Calculated properties

Crystal, Symmetry, System, Functional, Remark, Surface energy σ [J m⁻²]
GaCu₃, No. 194, "(0001) slab, 4.3 Å thick film", revPBE+D3(BJ), doubtful: it includes the strain energy of another functional's geometry, 2.12
SnF2, P41212, "(001) surface, 6.3 Å film", LDA, doubtful: it includes the strain energy of another functional's geometry, 0.44
chalcopyrite magnesium silicon nitride, No. 122, "(110) slab, 6.5 Å thick film", GGA-PBE, -, 2.00
NiCoRu₂, No. 47, "(110) slab, 4.2 Å thick film", GGA-PBEsol, -, 2.39
In2GaAlN4, Cm, "(010) surface, 8.4 Å film", PET-OMAD-S (machine-learned potential), -, 1.60
ordered CoGe₀.₅Si₀.₅, No. 4, "(100) slab, 13.6 Å thick film", GGA-PBE, -, 1.45
2H-aluminum nitride, -, "(112̄0) slab, 4.7 Å thick film", r2SCAN+D4, -, 2.80
Pt₂Zr₂GeSi, No. 160, "(112̄0) slab, 4.4 Å thick film", PET-OMat-S+D3(BJ) (machine-learned potential), -, 2.17
VNbN₂, No. 156, "(112̄0) slab, 6.2 Å thick film", GGA-PBE, -, 1.36
alpha-lithium aluminum oxide, No. 166, "(112̄0) slab, 5.6 Å thick film", GGA-PBEsol, -, 2.10
Pt3NiAl6, P3m1, "(11-20) surface, 8.3 Å film", r²SCAN, doubtful: it includes the strain energy of another functional's geometry, 1.63
NiPdFeMn, No. 99, "(110) slab, 7.6 Å thick film", PW91, doubtful: it includes the strain energy of another functional's geometry, 1.78
CoNiCu, I4mm, "(100) surface, 3.7 Å film", GGA-PBE, doubtful: it includes the strain energy of another functional's geometry, 2.44
GeSi₂N₄, No. 11, "(010) slab, 7.4 Å thick film", GGA-PBE, doubtful: it includes the strain energy of another functional's geometry, 2.38
ordered Hf₀.₅Zr₀.₅O₂, No. 12, "(100) slab, 11.8 Å thick film", GGA-PBE, doubtful: the cell's symmetry or starting geometry may have kept it from a lower structure, 0.85
ordered Ga₀.₅Al₀.₅P, No. 160, "(112̄0) slab, 5.8 Å thick film", PW91, doubtful: it includes the strain energy of another functional's geometry, 0.89